| compound | symmetry | system | functional | remark | result |
|---|---|---|---|---|---|
| CoSi2 | Fm-3m | O trapped at a vacancy of Co, O next to 2 Si, including the vacancy's formation, O taken from H2O with release of H2, removed Co referred to the pure element | r²SCAN+rVV10 on rescaled r²SCAN geometries | not checked against measurements | solution energy E_sol excluding zero-point energy 2.26 eV; solution energy E_sol with r²SCAN ZPE 2.03 eV |
| Ti5Si3 | P63/mcm, no. 193 | B interstitial, B in its ground-state site, adjacent to 6 Ti, reference state: alpha-rhombohedral boron | r²SCAN | not checked against measurements | solution energy E_sol excluding zero-point energy -1.07 eV |